First-principles data

formula, space group, system, method, result
tetragonal AgTiZr, I4mm, -, TM, D(E) averaged from about 0.2 eV below to about 0.2 eV above E_F 0.658 states/eV per atom; mean magnitude of the group velocity on the Fermi surface 3.301 10⁵ m/s
Mg2AsN3, Cmc21, on the lattice of Mg2SbN3, evGW@r2SCAN, calculated VBM–CBM gap 3.97 eV
tetragonal Mo₄WNb₃, P4/mmm, -, HISS, D(E) averaged from about 0.2 eV below to about 0.2 eV above E_F 0.436 states/eV per atom
tetragonal CuNb, P4/mmm, constrained to the NbPt lattice, PBEsol, basal-plane resistivity scaling figure of merit (ρ_0λ) 4.892 10⁻¹⁶ Ω m²; c-axis resistivity scaling figure of merit (ρ_0λ) 10.32 10⁻¹⁶ Ω m²